Calculated properties

We ran HSE06 on WTi3C4 (Amm2) and found that its theoretical band gap is 0.00 eV. When ScAgSe2 (#160) (+3% [0001] uniaxial strain, lateral dimensions fixed) is calculated with LDA, the theoretical band gap is 0.50 eV. When Zr3As (#223) is calculated with HSE06, the theoretical band gap is 0.00 eV. When SrLiSb (#187) is calculated with GW (G0W0@r²SCAN), the theoretical band gap is 1.10 eV.